Computed values

oxygen vacancy (V_O) close to the interface between amorphous SiO₂ and amorphous InGaZnO₄, distance to interface 2 = 0.7 Å, in a-InGaZnO₄, nearest neighbors 1 × In, 1 × Si, 1 × Zn by HSE06 hybrid DFT (remark: one site in one model; this method missed its lab check) → isotropic In-115 hyperfine coupling of the atom with the most spin (charge state +1) 7122.1 MHz
gas-phase dissociation Hf(OiPr)2 → Hf(OiPr) + OiPr by ωB97M-V//ωB97X-D3(BJ) (remark: not checked against measurements) → bond dissociation energy at 0 K 5.22 eV
hydroxylated monoclinic ZrO₂ (1̄11) surface with a bridging OH density of 4.5 nm⁻², reaction MoCl5 → MoCl4* + Cl* at a full inhibitor layer of acetic acid (bound by AcOH + OH* → C2H3O2* + H2O; 4.5 per nm²), less one molecule per cell,, surface cell area 1.33 nm², p = 10 Pa by transition-state theory on r2SCAN+rVV10 (remark: not checked against measurements; a higher saddle may lie on the way; an unconfirmed saddle; the product can fall back, so it assumes a further step that takes 1 s; with estimated vibrations) → log10 of the net rate per site in s⁻¹, ignoring competing reactions (250 °C) -7.1, log10 of the net rate per site in s⁻¹, ignoring competing reactions (400 °C) -8.6, log10 of the net rate per site in s⁻¹, ignoring competing reactions (550 °C) -9.5
N at the Ir(111)/3C-SiC(111) coincidence interface with Si-terminated SiC, Γ = 1/0.77 atoms/nm², 4:3 interface supercell, twisted by 30°, SiC lattice strained 1.9% and 1.9% by RPBE (remark: the same calculation in r2SCAN missed its lab check; an idealized interface, with no sites tried inside the SiC; the conductor would break within itself first) → Rice-Wang change in the work of separation per solute atom (negative if embrittling) (solute on the Ir fracture surface) -1.46 eV
elementary step CH₃NC(CH₃)NCH* → CH₂NC(CH₃)NCH* + H* at the Al/Co-terminated (110) surface of CoAl by r2SCAN+rVV10//rev-vdW-DF2 (remark: not checked against measurements; the slab's lower magnetic state isn't used) → reaction energy (each species adsorbed separately) -0.35 eV
amorphous Ga-Zn-O with Ga:Zn = 5:1, Ga atom (neighbours O at 1.77, 1.89 and 1.90 Å; nearest metal Ga at 2.51 Å; 2.41 Å from the defect) at an O vacancy holding one H (charge 0; as H on metal; the missing O was bonded to 3 Ga; nearest metals Ga at 1.7 Å, Ga at 1.8 Å, Ga at 2.4 Å, Ga at 3.4 Å and Ga at 3.7 Å) by r2SCAN meta-GGA (remark: not checked against measurements; a learned potential made the glass; this method's Ga and In couplings were 30 to 70% too small in two measured radicals; the isotropic part lacks core polarization; this form is never the stable one in HSE06) → isotropic ⁶⁹Ga hyperfine coupling 560 MHz, principal ⁶⁹Ga hyperfine value (smallest in size) 495 MHz, principal ⁶⁹Ga hyperfine value (middle in size) 503 MHz, principal ⁶⁹Ga hyperfine value (largest in size) 682 MHz
H_i near the m-HfO₂(001)/a-SiO₂ interface, within amorphous SiO₂, 6.3 Å off interface 1, attached to 1 O in charge state q = +1, to 1 Si in charge state q = -1 by TASK (remark: one site in one model; a metastable level in HSE06; the same calculation in HSE06 missed its lab check) → transition level above valence band of monoclinic HfO2 (+1/0) 3.89 eV
Mo Σ7 (321)[1̄11] symmetric tilt GB (bcc) containing Ta, 1 solute atom per 0.93 nm² by r2SCAN meta-GGA (remark: this method missed its lab check) → segregation energy from a substitutional site in bulk Mo (negative if bound) (most stable site) -0.16 eV
dissociative attachment process e + WSCl₄ → S⁻ + WCl₄ in the gas phase by CCSD(T)//ωB97X-D3(BJ) (remark: not checked against measurements; some of this molecule's thresholds have a large triples correction) → thermochemical threshold energy at 0 K 2.07 eV
single Cu atom on freestanding 1T-ZrS₂ monolayer with two S vacancies at nearest sites on opposite faces by HSE06+rVV10 on r2SCAN+rVV10 geometries (remark: not checked against measurements; the empty opening is metastable) → barrier to pass through the sheet from where it lands 0.98 eV
two-atom system of uncharged Li and Ar in free space, most stable electronic state found by scalar-relativistic r2SCAN → energy of the next electron configuration found above the lowest (0.4 Å apart) 0.56 eV, energy of the next electron configuration found above the lowest (0.45 Å apart) 0.52 eV, energy of the next electron configuration found above the lowest (0.5 Å apart) 0.59 eV
bare tungsten(110), bis(tert-butylimido)bis(dimethylamido)molybdenum adsorbed on a full inhibitor layer of pyridine (bound by pyridine → C5H4N* + ½ H2; 4.7 per nm²), surface cell area 1.48 nm², p = 10 Pa by transition-state theory on rev-vdW-DF2//r2SCAN+rVV10 (remark: not checked against measurements; with estimated vibrations) → log10 of the equilibrium fractional coverage by the intact molecule, ignoring reactions (250 °C) -10.7
Pt(MeCp)Me3 adsorbed on Si(100)-(2×1), with one Cl on each dimer atom, adsorbed as the whole molecule, 0.85 per square nanometre by r2SCAN+rVV10 → deformation energy of the surface 0.00 eV, deformation energy of the adsorbate 0.01 eV, interaction energy of the deformed adsorbate and surface -0.51 eV, nonlocal dispersion term of the adsorption energy -0.39 eV
surface decomposition of Al(CH₃O)I* to Al(CH₃O)* + I* on the Al termination of Al₃Ta(110) by harmonic transition-state theory on optB88-vdW//rev-vdW-DF2 (remark: the same calculation in rev-vdW-DF2 missed its lab check on barriers; the surface itself rearranges; a lower minimum than the products' lies just after the saddle) → log10 of the backward rate constant in s⁻¹ (300 °C, per site at unit coverages) 11.1
the gas-phase reaction SiF2(OH)2 → SiF2(OH) + OH by PBE0-D3(BJ) (remark: not checked against measurements) → bond dissociation enthalpy at 298 K 553.6 kJ/mol, reaction entropy at 298 K and 1 bar 160 J/(mol K)
wurtzite GaN alloyed with Er at 50% of the cation sites, fully relaxed Ga₂₄Er₂₄N₄₈ supercell, one special quasi-random structure by GGA-PBEsol (remark: the same calculation in r2SCAN+rVV10 missed its lab check) → optical permittivity perpendicular to c 6.59, optical permittivity along c 6.81
bare Ru(0001), band of the antisymmetric deformation of CH3 bonded to N (mixed with the umbrella of CH3 bonded to N; the higher in wavenumber of 2 such; 2 modes per cell) at the reacting site before the step NMe2* + H* → HNMe2 (earlier: HNMe2 dissociates at a bond to H), 1.0 nm² cell by r2SCAN+rVV10 (remark: such values missed their lab check in r2SCAN+rVV10) → harmonic wavenumber (intensity-weighted mean) 1484 cm-1, harmonic wavenumber with D in place of H 1102 cm-1
InGaZnO4 (P2/m), N on O's site next to a vacancy of O, with its cations ordered, on the O site with 2 Ga + 2 Zn neighbours at a mean 1.99 Å and the O site with 2 Ga + 2 Zn neighbours at a mean 1.99 Å, net spin 1 μB at charge +2 and 0 μB at charge +1, in a metastable form at charge +2 by DD-r2SCAN (remark: the pair isn't bound at some charges; such values missed their lab check) → vertical emission energy if radiative (electron capture at charge +2) 1.69 eV, vertical photoionization energy (electron release from charge +1) 3.82 eV, vertical emission energy if radiative (hole capture at charge +1) 0.26 eV, vertical photoionization energy (hole release from charge +2) 2.39 eV
gas-phase dissociation TiH(NHMe)3⁻ → TiH(NHMe)2 + NHMe⁻ by ωB97M-V//ωB97X-D3(BJ) (remark: not checked against measurements) → dissociation energy at 0 K 3.58 eV
the gas-phase dissociative electron attachment e⁻ + MoF2Cl4 → MoF2Cl3⁻ + Cl by ωB97M-V//ωB97X-D3(BJ) (remark: not checked against measurements; far from the other functionals) → thermochemical threshold energy at 0 K -2.98 eV
freestanding Hf₀.₅Zr₀.₅O₂ membrane with (010) faces and 6 cation layers, derived from the monoclinic P21/c polymorph, Hf and Zr ordered in alternating planes, 1 × (O → 2 F) per face per 27 Å² surface cell by r2SCAN+rVV10 (remark: not checked against measurements) → mean bond length of F bound to 2 cations (at the face with the higher vacuum level) 2.12 Å, mean Bader charge of F bound to 2 cations (at the face with the higher vacuum level) -0.75 e, mean bond length of O bound to 2 cations (at the face with the higher vacuum level) 1.97 Å, mean Bader charge of O bound to 2 cations (at the face with the higher vacuum level) -1.18 e, mean bond length of O bound to 3 cations (at the face with the higher vacuum level) 2.15 Å, mean Bader charge of O bound to 3 cations (at the face with the higher vacuum level) -1.32 e
nickel monoaluminide (#221), free-standing 1.82 nm thick (110) film, slab of 9 atomic layers, ordered N adlayer (8.6 atoms/nm²) on the top surface by r2SCAN meta-GGA (remark: this method missed its lab check on elements' work functions; the adsorbed layer is unstable against desorbing as molecules) → work function (mean of the top and bottom faces) 5.36 eV
amorphous Al2O3 on amorphous In3GaZn2O8, Al atom (bonded to 4 O at 1.69 to 1.99 Å; 3.2 Å from the defect's centre; 1.2 Å into the amorphous Al2O3 from the interface) at an O vacancy with added 2 H (charge +4; 0.3 Å into the amorphous In3GaZn2O8 from the interface) in a stack by PBEsol ΔSCF on HSE06 geometries (remark: atoms' shifts narrowly missed their lab check; one small model of the interface; includes a wider rearrangement of the stack; the passivant doesn't stay bonded at the defect; a lower structure may be missing; the frozen core made Al's shifts 12% off in test molecules) → core-level Al 2p binding-energy shift (relative to the same atom without the defect) 1.41 eV, initial-state part of the Al 2p shift (relative to the same atom without the defect) 1.34 eV, final-state (screening) part of the Al 2p shift (relative to the same atom without the defect) 0.07 eV
GaAs (F-43m) with Si on 3.7% of the As sites (8.1×10²⁰ cm⁻³), periodic array of neutral dopants, at the undoped r2SCAN lattice, no spin-orbit coupling by r2SCAN meta-GGA (remark: not checked against measurements) → Fermi level below the valence band edge (undoped host with as many holes in jellium) 0.251 eV
an extra Re atom in amorphous Ta2N, relaxed from the largest voids, mean over sites by r2SCAN meta-GGA (remark: not checked against measurements; a learned potential made the glass) → solution energy (against bulk Re) 0.59 eV
a single Ir adatom on Cu(110) by r2SCAN+rVV10 → distance to the nearest Cu atom (at the easiest hop's saddle) 2.35 Å, height above the clean surface's outermost atom (at the easiest hop's saddle) 1.04 Å, Bader charge (at the easiest hop's saddle) -0.57 e, magnitude of its Hirshfeld spin moment (at the easiest hop's saddle) 0.00 μB
Mo/N-terminated β-Mo₂N(001) with adsorbed C₂H₅ by r2SCAN+rVV10//rev-vdW-DF2 (remark: the same calculation in rev-vdW-DF2 missed its lab check) → formation energy (against CH4(g) and H2(g)) 0.73 eV
YAl₃N₄ (#8), Cl_N, ordered alloy, Wyckoff position 2a, coordinated by 4 Al at an average distance of 2.02 Å, chemical potentials referenced to the elemental phases by rev-vdW-DF2 with HSE06 band edges (remark: a lower state may be missing; not converged with the cell's size; not checked against measurements) → formation energy with Fermi level in mid gap -0.35 eV, most stable charge with Fermi level in mid gap 2 e
aqueous cleavage of the Si-P bond of SiH2(OH)-PH2 (a cluster model of phosphorus-doped silicon) by water, alt. to lowest path found, direct mechanism with no adduct intermediate, pure H₂O, 3 additional explicit H₂O by PBE0-D3(BJ)/SMD//B3LYP-D4 (remark: this method missed its lab check; rough, as a constrained structure stands in for a saddle) → Gibbs energy barrier at 25 °C (largest rise from the reactants or any minimum reached first) 95.1 kJ/mol
clean Ge(100)-p(2×2) surface with asymmetric dimers, surface Ge atom (bonded to 3 Ge, and to F of the adsorbate; 0.5 Å below the adsorbate-free surface's top heavy atom) beside reacted NF3 (split into F2N (on Ge) and F (on Ge)), at a coverage of 0.78/nm² by r2SCAN+rVV10 (remark: other products may be lower) → shortest bond length Ge-Ge 2.46 Å, longest bond length Ge-Ge 2.51 Å, bond length Ge-F (to the adsorbate) 1.75 Å
the gas-phase dissociation NEt⁻ → CH3CHN + H⁻, parent molecule: ethylnitrene by ωB97M-V//ωB97X-D3(BJ) (remark: not checked against measurements) → dissociation energy at 0 K 0.73 eV
gas-phase dissociative ionization e⁻ + AlMe3(thf) → AlMe2(thf) + CH3⁺ + 2 e⁻, thf: tetrahydrofuran by r2SCAN-D4//ωB97X-D3(BJ) (remark: not checked against measurements) → thermochemical threshold energy at 0 K 13.53 eV